{"compound": "Q³ α-cristobalite SiO2(101) surface (4.9 SiOH nm⁻²)", "system": "band of the torsion of OH bonded to Hf (one mode per cell) at the reacting site before the step Hf-O-H* + HfCl4 → Hf-O-HfCl3* + HCl (earlier: HfCl4 binds at O-H and loses Cl as HCl, then H2O replaces the grafted group's Cl with OH, releasing HCl (three times)), supercell cross-section 1.6 nm²", "method": "r2SCAN+rVV10", "remark": "less sure, as it couples to atoms that were held", "contribution of the assigned motion to the band [%]": 79}